Computed values

At the PBEsol level, a Ga atom occupying a Nb lattice site (GaNb) in monoclinic Ba2LaNbO6 (C2/m) (1 in 4) shows a M_tot per cell of 2 Bohr magnetons and a largest atomic spin magnetic moment of 0.223 Bohr magnetons.

At the r2SCAN+D3(BJ)-ATM level, a N atom occupying an O lattice site (NO) (4-fold site) in rhombohedral CaBi2SnO6 (R3) (1 in 18) shows a M_tot per cell of 1 Bohr magnetons and a largest atomic spin magnetic moment of 0.605 Bohr magnetons.

At the PBEsol level, a Ti atom occupying a Cd lattice site (TiCd) in chalcopyrite CdSiP2 (1 in 10) shows a M_tot per cell of 2 Bohr magnetons and a largest atomic spin magnetic moment of 1.133 Bohr magnetons.

According to mTASK, a neutral Cs monovacancy (VCs) in tetragonal CsKNa2Te2 (P4mm) (24-atom cell) (remark: doubtful) has a M_tot per cell of 0.993 Bohr magnetons.

According to LDA, W substituting for Zr in ZrV2O7 (Pa-3) (1 in 4) (remark: doubtful) has a M_tot per cell of 0.498 Bohr magnetons and a largest atomic spin magnetic moment of 0.145 Bohr magnetons.

At the WC level, a neutral Se monovacancy (VSe) (site 2 of 2) in monoclinic Y2Se3 (C2/m) (30-atom cell) (remark: doubtful: the moment doesn't fit the electron count, so bands are partly filled on this k-mesh) shows a M_tot per cell of 1.229 Bohr magnetons and a largest atomic spin magnetic moment of 0.272 Bohr magnetons.

At the PBEsol+SOC level, a Zr atom occupying an Y lattice site (ZrY) in tetragonal Y2MnS4 (I41/amd) (1 in 8) (remark: doubtful: the moment doesn't fit the electron count, so bands are partly filled on this k-mesh) shows a M_tot per cell of 19.19 Bohr magnetons, a largest atomic spin magnetic moment of 4.241 Bohr magnetons and a largest single-atom μ_orb (magnitude) of 0.014 Bohr magnetons.

According to PBEsol, a neutral Al monovacancy (VAl) (site 5 of 5) in trigonal InGa2Al5N8 (P3m1) (64-atom cell) (remark: doubtful: the moment doesn't fit the electron count, so bands are partly filled on this k-mesh) has a M_tot per cell of 2 Bohr magnetons and a largest atomic spin magnetic moment of 0.438 Bohr magnetons.

According to PBEsol+U, a neutral Rb monovacancy (VRb) (7-fold site) in triclinic RbMnO2 (P-1) (24-atom cell) (remark: not the ground state) has a M_tot per cell of 23 Bohr magnetons and a largest atomic spin magnetic moment of 3.809 Bohr magnetons.

At the rVV10 level, Fe substituting for Hf in 1T-HfS2 (P-3m1) (1 in 9) shows a M_tot per cell of 2 Bohr magnetons and a largest atomic spin magnetic moment of 1.846 Bohr magnetons.

At the mTASK level, a Sb atom occupying a Se lattice site (SbSe) in monoclinic TeOSe (P21/m) (1 in 8) shows a M_tot per cell of 0.995 Bohr magnetons and a largest atomic spin magnetic moment of 0.357 Bohr magnetons.

According to r2SCAN+rVV10, a Pd atom occupying a Cu lattice site (PdCu) in stannite-type Cu2HgGeS4 (1 in 8) (remark: doubtful) has a M_tot per cell of 0.407 Bohr magnetons and a largest atomic spin magnetic moment of 0.173 Bohr magnetons.